DFT results

According to r2SCAN, K4Pt2B [I4/mmm] has a volume of 41.7 A^3/atom. According to r2SCAN, Ca3(CN2)S2 [P63/mmc] has a volume of 19.0 A^3/atom.